According to SCAN+rVV10, Sn3Ge3Pb2 (R3m, No. 160) has a density of states within about 0.4 eV of the Fermi level of 0.150 states/eV per atom.

According to r²SCAN, Ba3Ti2Se6 (I4/mmm) (on the lattice of Ba3Ti2S6) (remark: doubtful: the cells may be in different spin or electronic states, so their differences needn't come from the stated change) has a density of states within about 0.4 eV of the Fermi level of 0.634 states/eV per atom.

At the TM level, HfTaSi2O7 (C2, No. 5) shows a density of states within about 0.4 eV of the Fermi level of 0.256 states/eV per atom.

According to LDA, RuIr2Zn6Pd3 (Cmmm) has a density of states within about 0.4 eV of the Fermi level of 0.567 states/eV per atom.